{"compound": "bare TiC(100) versus amorphous HfO2 with 6.7 OH per nm²", "system": "initial uptake of MoO2Cl2 after the inhibitor butanethiol (100 Pa; a layer with a one-molecule gap in each cell wherever it stays), precursor at 10 Pa", "method": "transition-state theory on rev-vdW-DF2//r2SCAN+rVV10 (no better than guessing on published processes)", "remark": "this method missed its lab check on sticking probabilities; first steps on ideal surfaces, not a film's selectivity; one patch of a glass that a learned potential made; the limits are for a further step that takes 1 s or no time; this approach missed its lab check on selectivity", "lower limit of log10 of the uptake rate on TiC(100) over that on HfO2 (250 °C)": 0.0, "upper limit of log10 of the uptake rate on TiC(100) over that on HfO2 (250 °C)": 1.2}